DFT results

Within SevenNet-0 (machine-learned potential), AgAuF6 [P312] (remark: without LO-TO splitting) is found to have a highest Γ-point phonon frequency of 470 cm^-1.